DFT results

amorphous InGaZnO4 (cooled at 3 K/ps), O atom (bonded to 1 In and 3 Zn; 3.43 Å from the defect) at interstitial H (charge -1; as a hydroxyl; nearest metals Zn at 2.3 Å, Zn at 2.6 Å, Zn at 2.6 Å, In at 2.7 Å and Zn at 2.9 Å) / r2SCAN (remark: not checked against measurements; a learned potential made the glass; metals trap two of the electrons, and in HSE06 such forms are almost never as stable as charge +1; includes a lasting rearrangement of the glass; without the cell's charged background, about 0.2 eV higher per unit of positive charge; with the core hole its sign may differ) / initial-state O 1s binding-energy shift (relative to its element's mean in the defect-free film): -0.04 eV / initial-state O 1s binding-energy shift (relative to the same atom without the defect): 0.43 eV
amorphous In-Ga-Zn oxide (In:Ga:Zn = 2:1:1), O atom (bonded to 2 In and 1 Ga; 3.96 Å from the defect) at interstitial H (charge -1; as H on metal; nearest metals Zn at 1.7 Å, In at 2.0 Å, Ga at 2.7 Å, In at 3.2 Å and In at 3.3 Å) / r2SCAN (remark: not checked against measurements; a learned potential made the glass; usually not the lowest form at this charge; without the cell's charged background, about 0.2 eV higher per unit of positive charge; with the core hole its sign may differ) / initial-state O 1s binding-energy shift (relative to its element's mean in the defect-free film): -0.53 eV / initial-state O 1s binding-energy shift (relative to the same atom without the defect): 0.00 eV